Within HSEsol, In₂Pu in Cmmm (remark: not the ground state) is found to have a net spin moment of 0.00 μB/atom.
Within DFT (LDA), Ta2VSnSe8 in P3m1 (-3% uniaxial strain along [11-20], other dimensions held) is found to have a net spin moment of 0.08 μB/atom.
CuIr₄MnGe₂ in P4/mmm was studied in GAM (remark: not the ground state; doubtful), where its net spin moment equals 0.00 μB/atom.
Within DFT (LDA), NiMnCl₆ in P3̄1m is found to have a net spin moment of 0.62 μB/atom.
Within DFT-r2SCAN, FeCs₂BrF₆ in I4/mmm ([110] axis strained uniaxially by -2.4%) is found to have a net spin moment of 0.50 μB/atom.
Within DFT-PBEsol, ZrTiMoO6 in Cm (on the lattice of HfZrMoO6) is found to have a net spin moment of 0.22 μB/atom.
Within DFT-PBEsol, Eu2CuAu3Pb4 in C222 is found to have a net spin moment of 1.39 μB/atom.
Cs2CrF4 in I4/mmm was studied in r2SCAN+rVV10 (remark: not the ground state), where its net spin moment equals 0.00 μB/atom.
Within r2SCAN+D3(BJ)-ATM, ZnRuSr₂O₆ in I4/m is found to have a net spin moment of 0.20 μB/atom.
MnNa₂TeO₆ in R3 (FM state) was studied in DFT-r2SCAN, where its net spin moment equals 0.30 μB/atom.
BaEuAg2Cu2Ge4 in C222 (+2% uniaxial strain along [001]) was studied in HISS, where its net spin moment equals 0.70 μB/atom.
Within DFT (LDA), RuPuB₄ in Cmmm ([010] axis strained uniaxially by +3%) (remark: not the ground state) is found to have a net spin moment of 0.73 μB/atom.
RhFe₄Nb in F4̄3m (up-up-down-down spin configuration) was studied in DFT (LDA), where its net spin moment equals 0.00 μB/atom.
CrCuTe₂ in R3̄m (pressurized to 4 GPa) was studied in DFT-HSE06, where its net spin moment equals 0.75 μB/atom.
Pt₃V₂S₆Se₄ in P3m1 was studied in HSE06+D3(BJ), where its net spin moment equals 0.14 μB/atom.
Within WC, MnCuZn6 in Fm-3m (remark: not the ground state) is found to have a net spin moment of 0.27 μB/atom.
Within DFT-r2SCAN, Zr3Fe2Rh in P4/mmm is found to have a net spin moment of 0.26 μB/atom.
Within PBEsol+SOC, SnCe in Pm3̄m is found to have a net spin moment of 0.61 μB/atom.
Within optPBE-vdW, Co3Zn in R-3m is found to have a net spin moment of 1.13 μB/atom.
Ru2FeAl in Fm-3m (+0.8% biaxial strain in the (110) plane) was studied in TM (remark: not the ground state), where its net spin moment equals 0.78 μB/atom.
Within DFT-HSE06, Pt₃Pd₂Co₂ in Imm2 is found to have a net spin moment of 0.87 μB/atom.
CuNi₅ in P6̄m2 (under biaxial strain of +1.5% in the (0001) plane) was studied in DFT-PBEsol, where its net spin moment equals 0.48 μB/atom.
U2Mn in P6/mmm was studied in DFT (LDA), where its net spin moment equals 0.26 μB/atom.
Within LAK, ReNiSr₂O₆ in Fm3̄m is found to have a net spin moment of 0.30 μB/atom.